DFT results

At the GAM level, Zn₂Ba₂AsSbF₂ in P4mm, #99 (-1.5% uniaxial strain along [100], other dimensions held) (remark: without LO-TO splitting) shows a highest Γ-point phonon frequency of 243 1/cm.
At the GGA-PBEsol level, ZnNiIrNb in I4̄m2, #119 shows a resistivity–mean free path product in the basal plane of 62.20 10⁻¹⁶ Ω m² and a Poisson's ratio (Hill) of 0.364.
At the GGA-PBEsol level, InKSe₂ in P3̄m1, #164 shows a hole effective mass (harmonic mean over directions) of 0.562 m₀, a G_VRH of 21.28 GPa, an isotropic Young's modulus in the Voigt–Reuss–Hill (VRH) scheme of 54.05 GPa, an elastic modulus C11 of 73.59 GPa and an elastic modulus C12 of 28.68 GPa.
According to GGA-PBEsol, TiVWC₃ in P6̄, #174 (remark: without LO-TO splitting) has a highest Γ-point phonon frequency of 668 1/cm.
According to r²SCAN, VMnInH₆ in P312, #149 (remark: doubtful: the cell isn't fully relaxed; without LO-TO splitting) has a highest Γ-point phonon frequency of 1513 1/cm.
According to LDA, NiTi₂ in I4/mmm, #139 has a lowest optical phonon frequency at Γ (imaginary shown as negative) of 182.5 1/cm.
At the GGA-PBEsol level, NaN₃ in R3̄m, #166 (started as R-3m) shows a calculated bandgap energy of 4.00 eV.
According to HSE, PdNb₂Si₂ in Immm, #71 (-0.75% uniaxial strain along [100]) (remark: without LO-TO splitting) has a highest Γ-point phonon frequency of 499 1/cm.
At the r2SCAN+rVV10 level, PbCaCl₂I₂ in P1̄, #2 shows an effective mass of electrons of 0.67 m₀.
According to AM05, Al₄InSbAs₄ in Imm2, #44 has a hole effective mass (harmonic mean over directions) of 0.190 m₀.
According to r²SCAN, Zn4SeTe3 in P3m1 has a lowest optical phonon frequency at Γ (imaginary shown as negative) of 35.67 1/cm, a Tr(κL)/3 at 300 K of 9.760 W m-1 K-1, a phonon thermal conductivity κph in the plane normal to c at 300 K of 10.12 W m-1 K-1, a phonon thermal conductivity along the c-axis at 300 K of 9.045 W m-1 K-1 and a direction-averaged lattice contribution to the thermal conductivity at 300 K with every element isotopically pure of 10.11 W m-1 K-1.
According to GGA-PBEsol, Al₂ZnNiIr₂Nb₃ in Amm2, #38 (remark: without LO-TO splitting) has a highest Γ-point phonon frequency of 343 1/cm.